| Compound | Symmetry | Case | Theory | Remark | Result |
|---|---|---|---|---|---|
| amorphous In-Ga-Zn oxide (In:Ga:Zn = 4:2:3) | - | Ga atom (bonded to 5 O; 2.90 Å from the defect) at interstitial H (charge +1; as a hydroxyl; nearest metals Zn at 2.3 Å, Zn at 2.4 Å, In at 2.7 Å, In at 2.8 Å and Ga at 2.9 Å) | DFT (r2SCAN) | not checked against measurements; a learned potential made the glass; the structure isn't a minimum in HSE06; includes a lasting rearrangement of the glass; without the cell's charged background, about 0.2 eV higher per unit of positive charge; with the core hole its sign may differ | Ga 1s binding energy shift in the initial-state approximation, relative to the Ga mean in the pristine film 0.44 eV; Ga 1s binding energy shift in the initial-state approximation, relative to the same atom without the defect 0.17 eV |
| (11-20)-plane 180° domain wall of wz-SiC | - | armchair-type inversion domain boundary, (0001) biaxial strain -2% | LDA on r²SCAN+rVV10 geometries | not checked against measurements | EDW 626.3 mJ/m²; DW migration barrier (whole wall, one step) 626.6 mJ/m² |
| NaCl-type MgO–CaO superlattice with (001) orientation | - | alternating layers 2 and 2 cation planes thick, mechanically free | DFT-LDA | not checked against measurements | energy relative to 0.5 rock-salt MgO + 0.5 rock-salt CaO 206.1 meV per formula unit |
| Cu | Fm-3m | step along [1-10] on the (110) surface, non-reconstructed (5 5 -1) vicinal slab, 1 ML step height, 8.9 Å terrace width | LDA on rescaled PBEsol geometries | rough, as it depends on the slab's thickness; such dipoles came out smaller than the few measured ones | dipole moment per step-edge period μ_step (positive for a work function decrease) -0.014 D |